Simulation summary

Task: estimate the r2SCAN on HSE06 geometries result for the C_N-C_N complex in AlN (charge +1, spin 1/2, about Cs symmetry, nucleus: N with 4 Al at 1.86 to 1.90 Å, 3.16 Å from the atom with the most spin, mean of 2 alike) (remark: this charge is never the stable one; in a test radical the isotropic part was over 25% off the all-electron value).
Answer: ¹⁴N isotropic hyperfine coupling constant 5.29 MHz and ¹⁴N anisotropic hyperfine constant b (A∥ = a + 2b) 1.44 MHz

Q: What does r2SCAN on HSE06 geometries give for the Sc_Ga-As_N complex in GaN (charge +2, spin 1, about Cs symmetry, nucleus: N with 4 Ga at 1.91 to 1.97 Å, 3.23 Å from the atom with the most spin, mean of 4 alike) (remark: in a test radical the isotropic part was over 25% off the all-electron value)?
A: The ¹⁴N isotropic hyperfine coupling constant is 4.68 MHz and the ¹⁴N anisotropic hyperfine constant b (A∥ = a + 2b) is 2.54 MHz.

Task: estimate the PBEsol on HSE06 geometries result for Si on B's site next to a vacancy of B in BN (space group F-43m) (charge 0, spin 1, about Cs symmetry, nucleus: N with 3 B at 1.52 to 1.53 Å, with the most spin).
Answer: ¹⁴N isotropic hyperfine coupling constant 18.6 MHz, ¹⁴N anisotropic hyperfine constant b (A∥ = a + 2b) 15.2 MHz, ¹⁴N nuclear quadrupole coupling constant 1.81 MHz and Voronoi spin population of the atom 0.577 electrons